Calculations on monoclinic Mg2Hg2SeS3 (Pm) with DFT-PBEsol yield an aggregate shear-wave velocity VS of 1.756 km/s and a ΘD (elastic) of 202.1 K.
Calculations on a neutral vacancy on the zinc sublattice (site 2 of 2) in monoclinic SrPd2Zn (C2/m) (36-atom cell, chemical potentials of the pure elements) with hybrid DFT (HSE06) (remark: doubtful: it includes the strain energy of another functional's geometry) yield an E_form of 1.50 eV.
Calculations on neutral carbon in an interstitial position in tetragonal Au6Cu (P4/mmm) (28-site supercell) with hybrid DFT (HSE06) yield a density of states within about 0.4 eV of the Fermi energy of 0.234 states/eV per atom.
Calculations on Ta4Nb5Rh (P4/mmm) with DFT (r2SCAN) yield a ΔEf of -0.10 eV per atom.
With DFT (r2SCAN), we obtain for cubic MnRuNiAl (F-43m) a density of states within about 0.4 eV of the Fermi energy of 0.521 states/eV per atom, a near-EF spin polarization of 74.89 % and a maximum local spin moment of 3.485 μB.
Calculations on orthorhombic HfAu5(010) surface (Cmmm) (t_film = 6.0 Å) with vdW-DF-C09 (remark: doubtful: it includes the strain energy of another functional's geometry) yield a surface energy γ of 1.61 J/m².
With DFT (r2SCAN), we obtain for cobalt substituting for copper in tetra-auricupride (AuCu) (substitution level 1/16) (remark: doubtful) a near-EF spin polarization of -13.62 %.
Calculations on orthorhombic WPt3(100) surface (Pmmn) (t_film = 4.5 Å) with hybrid DFT (HSE06) yield a calculated bandgap energy of 0.00 eV.
With rVV10, we obtain for orthorhombic SeO2 (Pmc21) a lattice parameter a of 5.201 Å, a b of 4.557 Å and a cell length c of 7.421 Å.
With DFT-PBEsol, we obtain for tantalum substituting for indium (site 2 of 3) in hexagonal Pt3In2 (P63/mmc) (substitution level 1/16) a substitutional energy of 0.72 eV.
Calculations on tetragonal MgHg4STe4(100) surface (I-4m2) (t_film = 4.5 Å) with N12-SX yield a conduction band minimum below the vacuum level of 3.85 eV.
Calculations on the (010) surface of Sr3Cu2O5 (Immm) (5.9 Å film) with DFT (r2SCAN) yield a conduction band minimum below the vacuum level of 3.16 eV.
With DFT (r2SCAN), we obtain for the (10-10) surface of NbCo2 (P63/mmc) (8.2 Å film) a density of states within about 0.2 eV of the Fermi energy of 0.850 states/eV per atom, a near-EF spin polarization of -35.17 % and a maximum local spin moment of 1.949 μB.
With DFT-PBEsol, we obtain for tetragonal IrCoAl2 (P4/mmm) a ΔEf of -0.77 eV per atom.
With DFT-PBEsol, we obtain for triclinic Zn2Ga2Al3 (P-1) a lattice parameter a of 2.897 Å, a b of 6.340 Å and a cell length c of 6.672 Å.
With SCAN+rVV10, we obtain for indium substituting for aluminum in tetragonal V2Rh9Al (P4/mmm) (substitution level 1/4) (remark: doubtful: it includes the strain energy of another functional's geometry) a substitutional energy of 1.56 eV.
With PET-OMat-S (machine-learned potential), we obtain for Pd4Ni4Pt (I4/mmm) a compression modulus of 182 GPa.
With PET-OMat-S (machine-learned potential), we obtain for S substituting for Sn in antiperovskite Ba3SnO (Pm-3m) (1 in 7) a substitutional energy of -0.70 eV.
Calculations on monoclinic ZrTaC(110) surface (C2/m) (t_film = 9.1 Å) with AM05 yield a density of states within about 0.2 eV of the Fermi energy of 0.741 states/eV per atom.
Calculations on molybdenum substituting for tungsten (next to 8 V and 6 W) in tetragonal TaV2W3 (P4/mmm) (substitution level 1/12) with r²SCAN-L (remark: doubtful: it includes the strain energy of another functional's geometry) yield a substitutional energy of -0.06 eV.
Calculations on a free-standing 2D crystal of Sn2Ge2S3Se5 with r²SCAN+rVV10 yield a calculated maximum gap around the Fermi energy of 0.684 eV and a calculated occupied-unoccupied gap of 0.684 eV.
Calculations on a free-standing 2D crystal of rhombohedral NiI3 (R-3) (2-layer-thick film) with r²SCAN+D3(BJ) yield a work function φ of 5.89 eV.
Calculations on a neutral phosphorus-on-palladium antisite defect (site 1 of 3) in triclinic MgPd3P (P-1) (30-site supercell) with hybrid DFT (HSE06) yield a density of states within about 0.4 eV of the Fermi energy of 0.307 states/eV per atom.
With DFT (r2SCAN), we obtain for cubic CaLaCuGa(110) surface (F-43m) (t_film = 5.1 Å) a density of states within about 0.2 eV of the Fermi energy of 0.778 states/eV per atom.